First-principles data

compound	symmetry	case	functional	remark	result
orthorhombic Al2SbAs	Pmc21, no. 26	1/1 SL	PBE+D3(BJ)	-	electron band mass 0.17 mₑ
orthorhombic Cd4SSe2Te	Pmmm, no. 47	-	DFT (LDA)	-	atomic volume 22.5 Å³ per atom
WS2 (tungsten(IV) sulfide)	-	2D sheet, two monolayers stacked with a 180° twist, sulfur over hollow sites	PBE+D3(BJ)	-	IP 5.28 eV
CrPI	-	sheet, two layers, parallel, P over a hollow	DFT (LDA)	doubtful	workfunction 4.36 eV
GaInSe2	-	2D sheet, two monolayers stacked with a 180° twist, selenium over hollow sites	DFT (LDA)	doubtful	CBM depth below vacuum 5.13 eV
orthorhombic AgCoEuBaAs2	Pmm2, no. 25	1/1 SL	MACE-MPA-0 (machine-learned potential)	-	incompressibility 50 GPa
In2S3	-	sheet, two layers, parallel, S over a deeper S	PBE+D3(BJ)	-	CBM depth below vacuum 5.84 eV
tetragonal Ni3Co3Ru2	P-4m2, no. 115	-	DFT-PBEsol	-	net magnetic moment μ 1.10 Bohr magnetons per atom
orthorhombic BiLiCs2	Cmcm, no. 63	-	DFT-PBE	-	D_calc 4.249 g/cm^3; average nearest-neighbor distance 3.394 angstrom; length of lattice vector a 11.96 angstrom; unit-cell parameter b 9.059 angstrom; unit-cell parameter c 6.950 angstrom; Li–neighbour distance averaged over the 2 closest atoms 2.778 angstrom
TiSe2	-	sheet	DFT (LDA)	-	workfunction 5.57 eV
SnSb2Te4	-	2D sheet, 180°-twisted bilayer, Te-on-Sb stacking	DFT (r2SCAN)	-	computed minimum direct band gap 0.509 eV
Ba2AgAuBi2	P-3m1	2 + 2 superlattice	RPBE	-	incompressibility 34 GPa